Calculated properties

Formula & Space group & System & Functional & Remark & Result & experiment \\
\hline
(001) BiLaY surface & #139 & film thickness 8.9 Å & HSEsol+SOC & - & density of states N(E) averaged over approximately E$_{F}$ ± 0.2 eV 0.712 states/eV per atom & - \\
PtSi$_{2}$ & #58 & - & vdW-DF-C09 & - & density of states N(E) averaged over approximately E$_{F}$ ± 0.4 eV 0.331 states/eV per atom & - \\
Mg$_{2}$NSnY & #123 & neutral C interstitial, calculated in a cell of 30 atoms & DFT (r2SCAN) & - & largest host-atom relaxation distance 0.144 Å & - \\
Co$_{5}$MoTi$_{6}$ & #12 & - & DFT (r2SCAN) & doubtful: the cells may be in different spin or electronic states, so their differences needn't come from the stated change & density of states N(E) averaged over approximately E$_{F}$ ± 0.4 eV 0.925 states/eV per atom & - \\
(100) CuHfPd$_{2}$ surface & #59 & film thickness 9.1 Å & DFT-PBEsol & - & E$_{surf}$ 1.8 J m-2 & - \\
Ti4SiN2 & Cmcm & - & vdW-DF3-opt1 & - & density of states N(E) averaged over approximately E$_{F}$ ± 0.4 eV 0.521 states/eV per atom & - \\
wurtzite ZnS & P63mc & Pd substituting for Zn, 1 in 18 & hybrid DFT (HSE06) & - & computed width of the largest electronic gap close to E$_{F}$ 1.556 eV; computed electronic gap between occupied and empty levels 1.195 eV; total spin magnetic moment of the cell 2 μ_B; largest on-site spin moment 1.016 μ_B & undoped ZnS (2H, P63mc): band gap 3.91 eV (2 K, gap at Gamma) \\
Rb2NiAs2 & Cmcm & - & DFT-PBEsol & - & V/N 28 Å^3/atom & - \\
AlCu$_{2}$Pd & #216 & - & DFT-PBEsol & - & V/N 13 Å^3/atom & - \\
HfSe$_{8}$Ti$_{2}$Zr & - & ultrathin sheet & HSEsol & doubtful: it includes the strain energy of another functional's geometry & alloy formation energy referenced to the corresponding HfTiSe$_{4}$ and ZrTiSe$_{4}$ sheets 0.194 meV atom⁻¹ & - \\
(11$\bar{2}$0) CrF$_{6}$Sr surface & #166 & film thickness 10.7 Å & MS0 & - & total magnetic moment per atom 0.2 μ_B/atom & - \\
NiPdScSi$_{3}$ & #12 & substitutional Ag on the Pd site, 1 in every 8 substituted & MACE-MPA-0 (machine-learned potential) & - & substitutional energy 1.5 eV & - \\
NbO & #221 & substitutional Co on the Nb site, 1 in every 12 substituted & DFT (r2SCAN) & - & cell parameter a 4.197 Å; average bond length at the dopant site (4 nearest neighbors) 2.114 Å; relative change in volume per atom -1.440 % & - \\
α-As$_{2}$Te$_{3}$ & #12 & substitutional Y on the Te site (site 3 of 3), 1 in every 18 substituted & HSE06+D3(BJ) & - & computed width of the largest electronic gap close to E$_{F}$ 0.770 eV; computed electronic gap between occupied and empty levels 0.000 eV & undoped As2Te3 (C2/m): band gap 1.0 eV (298 K) \\
NiRhSi$_{4}$ & #166 & - & hybrid DFT (HSE06) & doubtful: it includes the strain energy of another functional's geometry & formation enthalpy -0.5 eV atom⁻¹ & - \\
Ge$_{5}$Si$_{8}$Sn & #160 & neutral Si vacancy (site 8 of 8), 42-atom simulation cell, with respect to the elemental phases & hybrid DFT (HSE06) & doubtful: it includes the strain energy of another functional's geometry & E$_{form}$ 4.0 eV & - \\